compound, symmetry, method, remark, mixing enthalpy with respect to R3̄m Sr₂Rh₃Zn and R3̄m Ca₂Rh₃Zn [meV/atom]
SrCa₃Rh₆Zn₂, #160, rev-vdW-DF2, doubtful: it includes the strain energy of another functional's geometry, 4.943
Sr3CaRh6Zn2, R3m, rev-vdW-DF2, doubtful: it includes the strain energy of another functional's geometry, 4.830